First-principles data

formula & space group & case & functional & remark & result \\
\hline
hydroxylated α-Al2O3(0001) with 15.3 bridging OH/nm², after adsorption of 0.7 HCl/nm² & - & removal of one surface atom as H2O(g), surface area of 1.37 nm² per cell & RPBE//r2SCAN+rVV10 & not checked against measurements; an upper bound & minimum removal energy over the sites sampled, any ligands coming from the surface 0.89 eV \\
two-atom system of uncharged P and Cr in free space & - & lowest state found, V(r)/(Z_1Z_2e²/4πε_0r) & scalar-relativistic r2SCAN & not checked against measurements & screening function of the repulsive pair potential at 0.2 Å 0.269; screening function of the repulsive pair potential at 0.25 Å 0.216; screening function of the repulsive pair potential at 0.3 Å 0.172; screening function of the repulsive pair potential at 0.35 Å 0.136; screening function of the repulsive pair potential at 0.4 Å 0.109; screening function of the repulsive pair potential at 0.45 Å 0.0889 \\
outward migration of oxygen at Rh(110) & - & 1.6 O atoms/nm², from the lowest-energy site at a depth of 2.15–4.3 Å to the lowest-energy site within 2.15 Å below the surface & RPBE on rescaled rev-vdW-DF2 geometries & - & overall energy barrier without zero-point correction 1.00 eV \\
electron-induced dipolar dissociation of gaseous TaFCl2 into F⁻ and TaCl2⁺ & - & - & B2GP-PLYP-D3(BJ)//ωB97X-D3(BJ) & not checked against measurements; a ground state's spin is unsure & thermochemical reaction threshold ΔE(0 K) 10.78 eV \\
reaction CHCHCHCHCHO* + O* → CHCCHCHCHO* + OH* on the Mo(110) surface & - & - & optB88-vdW//rev-vdW-DF2 & not checked against measurements & reaction energy with each species adsorbed separately 0.46 eV \\
InGaZnO4 in the amorphous state & - & In atom (bonded to 5 O; 3.59 Å from the defect) at interstitial H (charge -1; as a hydroxyl; nearest metals Zn at 2.3 Å, Zn at 2.5 Å, Ga at 2.6 Å, Zn at 2.6 Å and Ga at 2.7 Å) & HSE06 on r2SCAN geometries & such values missed their lab check, which had only other elements; a learned potential made the glass; metals trap two of the electrons, and in HSE06 such forms are almost never as stable as charge +1; the sign means little, as η is near 1 & ¹¹⁵In nuclear quadrupole coupling constant (C_Q) -223 MHz \\
reaction W(N(CH3)2)* → W* + N(CH3)2* on Si-terminated tetragonal WSi2(112) & - & - & rev-vdW-DF2 & the saddle has no imaginary mode on a rigid slab; the barrier may be too low, as DFT didn't follow the whole path & tungsten-nitrogen distance in the activated complex (bond being broken) 3.99 angstrom; Bader charge on the adsorbate in the transition state (net) -0.77 e; zero-point energy correction to the forward activation energy 0.01 eV \\
monoclinic HfO2 & P2_1/c, #14 & vanadium-on-Hf substitution, overall spin moment 1 μB when the defect charge is +2, 0 μB when it is +1 & r2SCAN & the same atoms are lower as another defect; one charge would lose its carrier to a band & ΔQ in the one-dimensional configuration coordinate diagram (+2/+1) 3.16 amu^½ Å; maximum atomic displacement between charge states +2 and +1 0.31 angstrom \\
tetragonal HfSiO4 & I4_1/amd, #141 & F-on-O substitution (FO), charge +1, Cs symmetry, local vibrational mode: the only one, mainly a stretch of Si-F, in a phonon gap & r2SCAN & its lab check passed, but had no case like this; may lie within the host's longitudinal optical band & mode frequency (harmonic) 702 cm-1 \\
HfCp2Me2 adsorbed on Si(100)-(2×1), with one H on each dimer atom & - & molecular adsorbate, areal density 0.85 nm⁻² & HSE06-D3//r2SCAN+rVV10 & not checked against measurements & adsorption energy, defined as E(adsorbate/surface) − E(surface) − E(free adsorbate) -0.68 eV \\
beta-Si3N4 & P6_3/m, #176 & Bi-on-Si substitution (BiSi), overall spin moment 0 μB when the defect charge is +1, 1 μB when it is 0 & r2SCAN & one charge is never the lowest (negative U); such values missed their lab check & full width at half maximum of the emission band at 0 K for electron capture at charge +1 0.61 eV \\
methylated a-SiO2 representing SiOCH, with surface densities of 2.8 nm⁻² for Si-CH3 and 1.4 nm⁻² for OH & - & reaction O-H* + SiH2I2 → O-SiHI2* + H2, A = 1.45 nm² per cell & ωB97M-V//r2SCAN+rVV10 & r2SCAN+rVV10 missed its lab check on barriers; one patch of a glass that a learned potential made; the slab may have a lower form & energy barrier with respect to the adsorbed state 1.69 eV; ΔETS (vs. separated reactants) 1.03 eV \\
gallium nitride (GaN) & - & Mo interstitial (Mo_i), most favourable atomic arrangement for each defect charge & HSE06 & not checked against measurements & relaxation volume ΔV_rel of the +2 charge state, Fermi energy at the valence band edge 17.7 Å³; relaxation volume (charge state +2, electron reservoir at the CBM) 29.9 Å³; gradient of formation energy against tensile biaxial strain, (001) plane, charge +2, p-type limit (EF at VBM) -423 meV/%; strain sensitivity of the defect formation energy under [100] uniaxial tensile stress, signed minimum over orientations (q = +2, Fermi level at VBM) -185 meV/%; max ∂E_form/∂ε for [100] uniaxial stress, tension positive, maximum taken over orientations, charge state q = +2, εF = VBM -123 meV/% \\
gaseous La(tBu)Cl2⁻ & - & doublet, anion of: (tert-butyl)dichlorolanthanum & ωB97X-D3(BJ) & - & distance between the central La atom and a coordinating C atom 2.480 angstrom; distance between the central La atom and a coordinating Cl atom 2.687 angstrom; C–La–Cl interatomic angle 107 degrees; Cl–La–Cl angle 117 degrees \\
interstitial O near the a-Al2O3/a-InGaZnO4 interface & - & 5.3 Å into the amorphous InGaZnO4 from interface 2, bonded to 1 Ga + 1 O + 1 Zn at charge +2, bonded to 1 Ga + 2 In at charge -2, Fermi level at the VBM of amorphous InGaZnO4, against O2 molecules & r2SCAN & one site in one model; not converged with the cell's size; its depth differs with its charge; not checked against measurements & defect formation energy E_f for q = -2 2.80 eV \\
amorphous oxide with a metal composition of In:Ga:Zn = 1:2:1 & - & O atom (neighbours Zn at 2.06 Å (which has 4 O), Zn at 2.06 Å (4 O), In at 2.17 Å (5 O), In at 2.19 Å (5 O); 2.94 Å from the defect) at an O vacancy holding one H (charge 0; as H on metal; the missing O was bonded to 3 In and 1 Ga; nearest metals Ga at 2.2 Å, In at 2.4 Å, In at 2.5 Å, In at 2.6 Å and Zn at 3.1 Å) & HSE06 on r2SCAN geometries & not checked against measurements; a learned potential made the glass; it may ionize in a larger cell; this form is never the stable one in HSE06 & ¹⁷O a_iso -110 MHz; oxygen-17 principal hyperfine parameter A of smallest magnitude -94.0 MHz; oxygen-17 principal hyperfine parameter A of intermediate magnitude -94.0 MHz; largest-magnitude principal value of the ¹⁷O hyperfine tensor -141 MHz \\
MnCl2 in its bulk form & R-3m & etch reaction MnCl2(s) + 2 Hhfac(g) → Mn(hfac)2(g) + 2 HCl(g) & r2SCAN+rVV10 & - & total reaction energy per atom removed 1.83 eV \\
BPSG dielectric containing three boron and two phosphorus atoms per 14 silicon atoms (represented by Si28B6P4O75) & - & one He atom, at the bottleneck in one glass model, encircled by 5 Si, 1 B, 1 P and 7 O atoms, centred 2.16 Å from the closest atom of the undistorted host, tightest contact 2.31 Å from guest He to host O & r2SCAN on r2SCAN+rVV10 geometries & not checked against measurements; the glass is a bond-switching model & overall permeation barrier along the optimal minimum-energy path (MEP) through the glass, referenced to the isolated gas species 0.22 eV; percolation barrier for diffusion through the glass, measured from the deepest site 0.22 eV \\
CaHfO3 perovskite & - & (001) film, -3% epitaxial strain, P21/m phase, pseudocubic a ≤ b, monodomain, at constant strain and T = 0 K & PBEsol & not checked against measurements & out-of-plane differential permittivity averaged over fields from −1 to +1 MV/cm 34.9; out-of-plane induced polarization at 1 MV/cm 3.00 μC/cm2; stored energy density U (E = 1 MV/cm, out of plane) 1.50 J/cm³ \\
HBr(ads) + O(ads) → OH(ads) + Br(ads) on Si-terminated Mo3Si(110) & - & - & r2SCAN+rVV10//rev-vdW-DF2 & the same calculation in rev-vdW-DF2 missed its lab check; no saddle was found on the path; the top lies below the separated reactants or products & forward barrier on the proposed reaction coordinate, measured from the reactants adsorbed apart from each other -0.12 eV \\
gas-phase dissociation Hf(OMe)4(AsH3)⁻ (rearranged) → Hf(OMe)3(AsH3) + OCH3⁻ & - & - & ωB97M-V//ωB97X-D3(BJ) & not checked against measurements & fragmentation energy at 0 K 3.69 eV \\
Sc adatom on Al/Sc-terminated C15 Al2Sc(110) & - & without reconstruction, thermodynamically most stable termination & r2SCAN & not checked against measurements; its lowest form is Sc on Al's site plus Al adatom; a lower path may exist; no saddle was resolved above the path's highest minimum; the saddle point is unconfirmed; uses lower magnetic states in which it wasn't relaxed; this ideal face wouldn't be stable in equilibrium & hTST prefactor for jumps across [-110] 41 THz; abs(ν‡), imaginary mode at the transition state, across [-110] 2.9 THz \\
first transition state in the aqueous cleavage of the Si-O bond of Si(OSiH3)2(CH3)-OSiH3 (a cluster model of a low-k organosilicate) by HF with HCl & - & 3 further explicit waters, etchant at 1 mol/L, its parts already together, associative path; at this point: Si-F forms and 3 H transfers & ωB97M-V/SMD//B3LYP-D4 & - & Wiberg index of the scissile Si–O bond to the leaving group 0.72; IAO charge on the central Si atom 1.79 e; intrinsic atomic orbital (IAO) charge of the departing oxygen -1.00 e; Wiberg bond index of the forming Si–F bond 0.24 \\
Hf0.5Zr0.5O2/SiO2 on Si(001) & - & Zr atom (bonded to 7 O at 2.03 to 2.36 Å; 3.0 Å into the amorphous Hf0.5Zr0.5O2 from the SiO2/Hf0.5Zr0.5O2 interface nearest the channel's lower face) in a stack & HSE06 ΔSCF & atoms' shifts narrowly missed their lab check; one small model of the interface; a final state kept from drawing electrons into an empty level & EB − ⟨EB⟩ for Zr 3d (average taken inside the amorphous Hf0.5Zr0.5O2) 0.28 eV \\
amorphous indium-gallium oxide (1:1 In:Ga) & - & O atom (bonded to 1 In and 2 Ga; to 2 In and 1 Ga without the defect; 3.49 Å from the defect) at interstitial H (charge -1; as H on metal; nearest metals Ga at 1.5 Å, In at 1.9 Å, In at 3.1 Å, Ga at 3.2 Å and Ga at 3.2 Å) & r2SCAN & not checked against measurements; a learned potential made the glass; usually not the lowest form at this charge; without the cell's charged background, about 0.2 eV higher per unit of positive charge; with the core hole its sign may differ & initial-state O 1s binding energy relative to the average for oxygen in the defect-free film -0.65 eV; defect-induced initial-state shift in the O 1s binding energy of the same atom -0.09 eV \\
amorphous In-Ga-Zn oxide (In:Ga:Zn = 4:2:3) & - & Zn atom (bonded to 4 O at 1.91 to 2.08 Å), defect-free, quenched sample 5 & LAK on r2SCAN geometries & such values missed their lab check; a learned potential made the glass & ⁶⁷Zn C_Q -19.5 MHz \\
gaseous RhCp(CO)(NMe3)⁺ & - & doublet, cation of: carbonyl(cyclopentadienyl)(trimethylamine)rhodium & ωB97X-D3(BJ) & - & minimum center–ligand bond length r(Rh–C) 1.926 angstrom; longest Rh(center)–C(ligand) distance 2.251 angstrom; Rh–N distance 2.144 angstrom; ∠C–Rh–Cp 128 degrees; C–Rh–N interatomic angle 95 degrees; ∠Cp–Rh–N 135 degrees \\
amorphous Ga-Zn oxide (Ga:Zn = 1:1) & - & O atom (bonded to 1 Ga and 2 Zn; 2.69 Å from the defect) at an O vacancy holding one H (charge -1; as H on metal; the missing O was bonded to 2 Ga and 2 Zn; nearest metals Ga at 1.3 Å, Zn at 1.8 Å, Zn at 2.1 Å, Zn at 3.2 Å and Zn at 3.4 Å) & HSE06 on r2SCAN geometries & such values missed their lab check; a learned potential made the glass; metals trap two of the electrons, and in HSE06 such forms are almost never as stable as charge +1 & C_Q(¹⁷O) 4.93 MHz \\
tetragonal Hf0.5Zr0.5O2 (P42/nmc) with cation sites 6.25% occupied by Sc and O sites 1.56% vacant for compensation and 3.12% vacant uncompensated & - & unstressed, disorder represented by a single Hf15Zr15Sc2O61 quasirandom cell & r2SCAN+rVV10 & not checked against measurements & computed electronic band gap (counting any defect levels) 1.19 eV \\
phenol adsorbed on bare Ru(0001) & - & molecular adsorbate, areal density 0.99 nm⁻² & rev-vdW-DF2 & the same calculation in r2SCAN+rVV10 missed its lab check & adsorption energy, defined as E(adsorbate/surface) − E(surface) − E(free adsorbate) -2.55 eV \\
pristine W(100) & - & one impact of a neutral 15 eV He atom, incidence along the surface normal, impact parameter 1.36 Å with respect to first-layer W and 1.23 Å with respect to W at 1.5 Å depth, surface temperature 0 K, depth counted downward from the top host atom & r2SCAN molecular dynamics & one trajectory, not a mean & PE gain (t = 0.5 fs) 0.03 eV; PE gain (t = 2.9 fs) 0.13 eV; PE gain (t = 5.3 fs) 0.37 eV; PE gain (t = 7.8 fs) 1.10 eV; PE gain (t = 10.4 fs) 3.48 eV; PE gain (t = 13.3 fs) 4.77 eV \\
the reaction AlHCl2* → AlCl2* + H* on Cu(111) & - & - & harmonic transition-state theory on rev-vdW-DF2 & this method missed its lab check on barriers & log10 kb (s⁻¹ per site, unit coverages) at 300 °C 11.5; log10 of the reactive sticking coefficient at 300 °C 0.0 \\